1. Mg₂CuAlSe₄ in I-4, #82, at a pressure of 6 GPa: r²SCAN (remark: doubtful) hole mass (harmonic mean over directions) 0.747 m_e
2. GeSi7 in R-3m: r²SCAN volume 21.6 Å³ per atom
3. ordered VS₀.₅Se₁.₅ in Pmn2₁, #31, at the lattice parameters of Sn₂SSe₃: r2SCAN+rVV10 mean distance to the nearest neighbour 2.424 Å, mean distance from the V site to its 6 nearest neighbours 2.550 Å
4. Sb₄SeS₂ in R-3m, #166: DFT-LDA bulk modulus 52 GPa